Computed values

| compound | symmetry | system | method | defect formation energy [eV] |
|---|---|---|---|---|
| Mg4O8SiTi | C2/m | neutral O self-interstitial, 28-atom cell, from the pure elements | DFT-r2SCAN | 1.21 |
| Al7P2As5 | Imm2 | neutral As vacancy (site 3 of 3), 28-atom cell, from the pure elements | PET-OMat-S+D3(BJ) (machine-learned potential) | 3.72 |